First-principles data

compound; case; theory; remark; lg θeq for molecular adsorption at 250 °C, with no reactions considered
a-SiO2 with an OH site density of 4.1 sites/nm²; "Mo(CO)6 adsorbed on a full inhibitor layer of acetic acid (bound by AcOH + OH* → C2H3O2* + H2O; 3.4 per nm²), less one molecule per cell,, 1.45 nm² supercell, gas pressure 10 Pa"; transition-state theory on optB88-vdW//r²SCAN+rVV10; "not checked against measurements; one patch of a glass that a learned potential made; the slab has a lower form; with estimated vibrations"; -5.9
amorphous Si3N4 film surface with NH2 and NH site densities of 4.3 and 4.3 nm⁻², respectively; "tetrakis(dimethylamido)titanium adsorbed on a full inhibitor layer of acetylacetone (enol) (bound by Hacac + NH2* → C5H7O2* + NH3; 3.4 per nm²), 1.16 nm² supercell, gas pressure 10 Pa"; transition-state theory on ωB97M-V//r²SCAN+rVV10; "not checked against measurements; one patch of a glass that a learned potential made; the slab has a lower form; with estimated vibrations"; -7.8